Calculated properties

Task: estimate the r2SCAN+rVV10 with HSE06 band edges result for rhombohedral InTe (space group R3m, No. 160).
Answer: p-type limit of EF − EV -0.97 eV

Task: estimate the r2SCAN with HSE06 band edges result for tetragonal TbSF (space group P4/nmm, No. 129).
Answer: p-type limit of EF − EV -0.04 eV and n-type doping limit below the CBM -1.37 eV

Task: estimate the r2SCAN+rVV10 with HSE06 band edges result for monoclinic SnCdCu2TeSe3 (space group Cm, No. 8).
Answer: p-type limit of EF − EV 0.02 eV and n-type doping limit below the CBM 0.07 eV

Q: What does r2SCAN+rVV10 with HSE06 band edges give for AgGaTeSe (space group Cc)?
A: The p-type limit of EF − EV is -0.14 eV and the n-type doping limit below the CBM is 0.48 eV.

Task: estimate the r2SCAN with HSE06 band edges result for SrCF (space group C2/m).
Answer: p-type limit of EF − EV 3.35 eV and n-type doping limit below the CBM -0.03 eV

Task: estimate the r2SCAN with HSE06 band edges result for ZrCoBi (space group F-43m).
Answer: p-type limit of EF − EV -0.02 eV and n-type doping limit below the CBM -0.33 eV

Q: What does r2SCAN with HSE06 band edges give for orthorhombic Zn2BaO3 (space group Immm, No. 71)?
A: The p-type limit of EF − EV is 0.62 eV and the n-type doping limit below the CBM is 0.21 eV.